- NbP (space group I41md), isolated 0.66 nm thick (112) slab, 6 atomic planes, different top and bottom terminations (top: Nb), ordered array of 3.4 N adatoms per nm² on the upper surface: PBEsol on rescaled r²SCAN geometries (remark: not checked against measurements) nitrogen adsorption energy ΔE_ads per adatom (referenced to ½ N2, negative if favorable, without zero-point correction) -1.14 eV